crystal  symmetry  method  result
ZrTaOs  P4/nmm  r²SCAN  shear modulus 100 GPa; tensile modulus 257 GPa
AgCdCuSiTe4  I-4  r²SCAN  mass per unit volume 5.75 g/cm³; formation energy with respect to competing phases 10 meV per atom; cohesive energy of the solid 2.92 eV/atom